Simulation summary

formula	space group	case	method	mean-field Néel temperature by the fit to orders [K]	Curie-Weiss temperature by the fit to orders [K]	magnon bandwidth by the fit to orders [meV]	magnon speed by the fit to orders [km/s]
Ni₅HfO₄(BO₃)₂	Pnma, No. 62	transition: Néel	r2SCAN+U fit to orders	140	-26	44	3.9